compound	symmetry	case	functional	remark	result
WRe	-	(010) thin film, ~9 Å thick ({110} of the parent cubic lattice), outermost Re replaced by Mn	DFT-PBE	-	density of electronic states g(E) within roughly 0.2 eV on either side of the Fermi level 0.972 states/eV per atom; spin polarisation in the vicinity of the Fermi level 10.42 %; largest single-site spin moment (m_max) 2.963 Bohr magnetons
HfN (hafnium mononitride)	#194	(10-10)-oriented surface, thickness t = 8.1 Å	DFT-PBEsol	-	density of electronic states g(E) within roughly 0.2 eV on either side of the Fermi level 0.325 states/eV per atom
(010)-oriented TiPdSi2 surface	#26	thickness t = 9.5 Å	DFT-PBE	-	density of electronic states g(E) within roughly 0.2 eV on either side of the Fermi level 0.553 states/eV per atom
(110)-oriented CoPd2Ni2 surface	#107	thickness t = 3.7 Å	DFT-PBEsol	-	density of electronic states g(E) within roughly 0.2 eV on either side of the Fermi level 1.510 states/eV per atom; spin polarisation in the vicinity of the Fermi level -79.31 %; largest single-site spin moment (m_max) 2.039 Bohr magnetons
(110)-oriented body-centered cubic molybdenum surface	-	thickness t = 13.4 Å	r²SCAN+SOC	-	density of electronic states g(E) within roughly 0.2 eV on either side of the Fermi level 0.727 states/eV per atom
HfCoNiSi2	#119	-	DFT-PBE	-	density of electronic states g(E) within roughly 0.2 eV on either side of the Fermi level 0.770 states/eV per atom
CoPdNi	I4mm	(110) surface, 7.3 Å film	DFT-PBEsol	-	density of electronic states g(E) within roughly 0.2 eV on either side of the Fermi level 1.233 states/eV per atom; spin polarisation in the vicinity of the Fermi level -73.94 %; largest single-site spin moment (m_max) 1.996 Bohr magnetons
(10-10)-oriented CdI2-type nickel ditelluride surface	-	thickness t = 10.0 Å	DFT (LDA)	-	density of electronic states g(E) within roughly 0.2 eV on either side of the Fermi level 0.543 states/eV per atom
RuNiGe2	P21	-	revPBE	doubtful	density of electronic states g(E) within roughly 0.2 eV on either side of the Fermi level 0.195 states/eV per atom
MnFe	P4/mmm	(110) surface, 8.6 Å film	DFT-PBEsol	doubtful	density of electronic states g(E) within roughly 0.2 eV on either side of the Fermi level 1.815 states/eV per atom
(001)-oriented W2Mo surface	#139	thickness t = 9.4 Å	DFT (LDA)	-	density of electronic states g(E) within roughly 0.2 eV on either side of the Fermi level 1.026 states/eV per atom
(111)-oriented Ag3Pt surface	#221	thickness t = 6.9 Å	DFT (LDA)	doubtful	density of electronic states g(E) within roughly 0.2 eV on either side of the Fermi level 0.181 states/eV per atom